Calculations on the reaction P-O + HBr → P-Br + H-O of one molecule with one P-O bond in P-doped amorphous SiO2 (PSG) with eight Si atoms for every P atom (simulation cell Si32P4O74) (transition state for one 1.6 Å P–O bond chosen for a low TS energy, attacked P bonded to 4 O, leaving O bonded to 2 P with a bond angle of 133°) with r2SCAN+rVV10 (remark: the glass is a bond-switching model; other bonds change too; the highest of 2 saddles; a higher saddle may lie on the way) yield a Bader charge of the attacked P of 3.23 e, a Bader charge of the leaving O of -1.49 e, a Bader charge of the molecule's Br of -0.24 e and a Bader charge of the transferred H of 0.69 e. Calculations on the reaction P=O + HCl → P(Cl)-OH of one molecule with one P=O bond in borophosphosilicate glass with a 3:2:14 molar ratio of boron to phosphorus to silicon (model composition Si28B6P4O75) (at one 1.45 Å bond picked for a low transition state and for a low product, with the attacked P bonded to 4 O, and the double bond's O to 1 P, at the transition state) with r2SCAN+rVV10 (remark: the glass is a bond-switching model) yield a Bader charge of the attacked P of 3.61 e, a Bader charge of the double bond's O of -1.42 e, a Bader charge of the molecule's Cl of -0.60 e and a Bader charge of the transferred H of 0.69 e.